Calculated properties

When Ta<sub>4</sub>V<sub>5</sub> (space group I4/mmm, #139) is calculated with SCAN, the average DOS within approximately ±0.2 eV of the Fermi level is 1.518 states/eV per atom.

When BaWPO6 (space group P312) is calculated with vdW-DF-cx, the average DOS within approximately ±0.2 eV of the Fermi level is 0.300 states/eV per atom.

We ran MGGAC on ZrCo<sub>2</sub>As<sub>2</sub> (space group P-3m1, #164) (on the lattice of ZrCo2P2) (remark: doubtful: the average over energy may be far from the value at the Fermi level itself, and can even change the other way) and found that its average DOS within approximately ±0.2 eV of the Fermi level is 0.796 states/eV per atom.

When Hf<sub>2</sub>O (space group P-3m1, #164) is calculated with mBEEF, the average DOS within approximately ±0.2 eV of the Fermi level is 0.216 states/eV per atom and the mean Fermi velocity ⟨v<sub>F</sub>⟩ is 6.750 10⁵ m/s.